Crystal & Space group & Case & Functional & Remark & Result \\
\hline
pyrochlore Y2Ge2O7 & Fd-3m & Al substituting for Ge, 1 in 8 & DFT (PBE) & - & net spin moment of the cell 1 μB; largest spin moment on one atom 0.062 μB \\
InGaN2 (indium gallium nitride) & Cm & substitutional cadmium impurity at the gallium site (Cd_Ga) (site 1 of 3), dopant: Cd, 11.1% & AM05 & doubtful & net spin moment of the cell 0.000 μB; largest spin moment on one atom 0.000 μB \\
zinc silicon nitride & R3m & neutral zinc vacancy (V_Zn), 28-atom supercell & DFT-LDA & doubtful: the moment doesn't fit the electron count, so bands are partly filled on this k-mesh & net spin moment of the cell 0.977 μB; largest spin moment on one atom 0.243 μB \\
silica & Imma & neutral silicon vacancy (V_Si), 36-atom supercell & DFT (PBE) & - & net spin moment of the cell 4 μB; largest spin moment on one atom 0.702 μB \\
GeSi2N4 & Cc & neutral Si vacancy (site 1 of 2), 28-atom cell & SCAN & - & net spin moment of the cell 4 μB; largest spin moment on one atom 0.541 μB \\
Cd2SeS & P-4m2 & substitutional nitrogen impurity at the selenium site (N_Se) (site 2 of 2), 1 in every 6 substituted & PW91 & doubtful & net spin moment of the cell 0.487 μB; largest spin moment on one atom 0.110 μB \\
Be4TeO7 & F-43m & neutral hydrogen at an interstitial site (H_i), 48-atom supercell & DFT (PBE) & doubtful & net spin moment of the cell 0.407 μB; largest spin moment on one atom 0.079 μB \\
Hf2ZrMoO8 (hafnium zirconium molybdenum oxide) & Amm2 & neutral oxygen vacancy (V_O) (site 4 of 6), 24-atom supercell & DFT (PBE) & - & net spin moment of the cell 6 μB; largest spin moment on one atom 2.495 μB \\
SnS2 & I41/amd & As substituting for S, 1 in 16 & r2SCAN meta-GGA & doubtful: the cell isn't fully relaxed & net spin moment of the cell 0.999 μB; largest spin moment on one atom 0.283 μB \\
6H-silicon carbide & P6_3mc & substitutional gallium impurity at the silicon site (Ga_Si) (site 1 of 3), dopant: Ga, 16.7% & r2SCAN meta-GGA & doubtful & net spin moment of the cell 0.148 μB; largest spin moment on one atom 0.047 μB \\
ScAlN2 (scandium aluminum nitride) & P3m1 & neutral scandium vacancy (V_Sc), 36-atom supercell & r2SCAN meta-GGA & - & net spin moment of the cell 3 μB; largest spin moment on one atom 0.537 μB \\
skippenite (Bi2Se2Te) & R-3m & substitutional arsenic impurity at the selenium site (As_Se), dopant: As, 7.14% & PBE+D3(BJ) & doubtful: the moment doesn't fit the electron count, so bands are partly filled on this k-mesh & net spin moment of the cell 0.514 μB; largest spin moment on one atom 0.072 μB \\
Hf2ZrS2Se4 & Cm & substitutional arsenic impurity at the sulfur site (As_S), 1 in every 6 substituted & rVV10 & doubtful & net spin moment of the cell 0.189 μB; largest spin moment on one atom 0.031 μB \\
MgZn3S3Se & R3m & neutral zinc vacancy (V_Zn) (next to 4 S), 32-atom supercell & DFT (PBEsol) & doubtful & net spin moment of the cell 0.151 μB; largest spin moment on one atom 0.035 μB \\
Mo2STe3 & P3m1 & substitutional antimony impurity at the tellurium site (Sb_Te) (site 3 of 3), dopant: Sb, 8.33% & rev-vdW-DF2 & doubtful: the moment doesn't fit the electron count, so bands are partly filled on this k-mesh & net spin moment of the cell 0.588 μB; largest spin moment on one atom 0.065 μB \\
Mg3S2Se & P3m1 & substitutional silver impurity at the magnesium site (Ag_Mg) (next to 3 S and 1 Se), 1 in every 12 substituted & DFT (PBEsol) & doubtful: the moment doesn't fit the electron count, so bands are partly filled on this k-mesh & net spin moment of the cell 0.565 μB; largest spin moment on one atom 0.115 μB \\
α-silicon nitride & P31c & neutral silicon vacancy (V_Si) (site 2 of 2), 28-atom supercell & DFT (PBEsol) & - & net spin moment of the cell 4.004 μB \\
Ga3Al2As5 (gallium aluminum arsenide) & Cm & neutral arsenic vacancy (V_As) (site 2 of 3), 30-atom supercell & r2SCAN meta-GGA & doubtful: the moment doesn't fit the electron count, so bands are partly filled on this k-mesh & net spin moment of the cell 0.555 μB; largest spin moment on one atom 0.050 μB \\
Pb6SeTe5 & P-3m1 & substitutional antimony impurity at the lead site (Sb_Pb) (site 3 of 3), 1 in every 18 substituted & r2SCAN meta-GGA & doubtful: the moment doesn't fit the electron count, so bands are partly filled on this k-mesh & net spin moment of the cell 0.592 μB; largest spin moment on one atom 0.087 μB \\
Mg2Br3I & P3m1 & substitutional sulfur impurity at the iodine site (S_I), dopant: S, 25% & PBE+D3(BJ) & doubtful: the moment doesn't fit the electron count, so bands are partly filled on this k-mesh & net spin moment of the cell 0.558 μB; largest spin moment on one atom 0.143 μB \\
MgZnO2 (magnesium zinc oxide) & P-4m2 & substitutional gold impurity at the magnesium site (Au_Mg), biaxial ε_∥ = +2% on (001), doping level 1/8 & DFT (PBE) & - & net spin moment of the cell 0.999 μB; largest spin moment on one atom 0.329 μB \\
Al6PAs5 & P3m1 & Pb substituting for Al (site 5 of 6), 1 in 18 & revPBE & doubtful & net spin moment of the cell 0.141 μB; largest spin moment on one atom 0.030 μB \\
Li4PbSe2I2 & P4/mmm & Te substituting for I (8-fold site), 1 in 8 & DFT (PBE) & doubtful & net spin moment of the cell 0.930 μB \\
fcc platinum & - & substitutional nickel dopant (Ni_Pt), dopant: Ni, 12.5% & DFT (PBEsol) & doubtful & net spin moment of the cell 2.03 μB \\